## Al<sub>4</sub>RhSrSi<sub>2</sub> (P4/mmm, #123)
DFT-PBEsol results
resistivity at 300 K: 24 μΩ cm

## Au<sub>6</sub>La<sub>2</sub>Si<sub>3</sub> (P-62m, #189)
DFT (r2SCAN) results
formation energy: -0.6 eV per atom

## HfThN<sub>2</sub> (R-3m, #166)
DFT (r2SCAN) results
net magnetic moment: 0.0 μB per atom

## Ga<sub>2</sub>LiNaTe<sub>4</sub> (I-4, #82)
r2SCAN+rVV10 results
change of the mean refractive index with pressure: 13.26 10⁻³ per GPa
largest stress-optic coefficient: 131.6 per TPa
largest acousto-optic figure of merit for longitudinal sound: 32.05 10⁻¹⁵ s³/kg
largest Brillouin figure n⁷p²/ρv: 504.4 10⁻⁹ m² s/kg